compound	symmetry	case	method	remark	result
ZnFrAs (11-20) surface	P-6m2, #187	4.2 Å film	r2SCAN	-	E_vac − E_CBM 1.5 eV
Ni2Co5Fe	I4/mmm, #139	-	r2SCAN	-	mean atomic volume 11 A^3/atom
Cu2SnS3	Cmc21	(100) surface, 17.0 Å film	PET-MAD-S 1.6 (machine-learned potential)	-	surface energy 0.3 J/m²
Pb2Mg2Se3Te	P1, #1	neutral selenium interstitial, 32-atom cell, from the pure elements	rev-vdW-DF2	doubtful: it includes the strain energy of another functional's geometry	formation energy 0.5 eV
Ga8TeSe3S4	Cm	As substituting for Se (site 3 of 3), 8.33% As	HSE06+D3(BJ)	-	calculated max. energy gap near EF 1.586 eV; calculated ε(lowest unoccupied) − ε(highest occupied) 0.000 eV
r-Al2Ti (001) surface	-	6.0 Å film	LDA	-	workfunction 4.4 eV
Bi4Y5Sb	Immm, #71	-	MACE-MPA-0 (machine-learned potential)	-	Hill-averaged shear modulus GH 31.05 GPa; polycrystalline Young's modulus (Hill) 77.86 GPa; Γ-point frequency of the computational cell's topmost phonon branch 147.8 cm⁻¹; Poisson's ratio (Hill) 0.254; longitudinal acoustic velocity (polycrystalline average) 3.574 km/s; polycrystalline transverse sound velocity 2.053 km/s
Zn2Pu	Fd-3m, #227	-	PBEsol	-	average DOS within approximately ±0.4 eV of the Fermi level 1.800 states/eV per atom; DOS spin polarization near EF 67.11 %; highest spin magnetic moment among all atomic sites 4.985 Bohr magnetons
Zn2AuPt3 (110) surface	P4/mmm, #123	6.0 Å film	r2SCAN	-	workfunction 5.2 eV
KMnSb	P4/nmm	(100) surface, 6.8 Å film	r2SCAN	not the ground state	magnetic moment 1.2 Bohr magnetons per atom
Al5AsSb4	Imm2	(100) surface, 4.3 Å film	r2SCAN	-	calculated electronic band gap 1.8 eV
W3NbSe5Te3	P3m1, #156	nitrogen atom occupying a selenium lattice site (site 3 of 5), 1 in 15	HSE06	doubtful: it includes the strain energy of another functional's geometry	substitution energy E_sub 1.7 eV
MnIr2Te6	-	film, in (010) orientation,, about 8 Å thick (on the ordered crystal's own axes), with Rh for the outermost Ir	PBEsol	-	calculated electronic band gap 0.0 eV
Ge2Si	P21	neutral Ge vacancy (site 4 of 4), 24-atom cell, Si-rich	PBEsol	-	formation energy 2.5 eV
cubic perovskite NbBaO3	Pm-3m, #221	antimony atom occupying a niobium lattice site, 1 in 7	HSE06	-	average DOS within approximately ±0.4 eV of the Fermi level 0.158 states/eV per atom
ordered ZnS0.6Se0.4 (010) surface	Imm2, #44	9.7 Å film	r2SCAN	-	surface energy 0.5 J/m²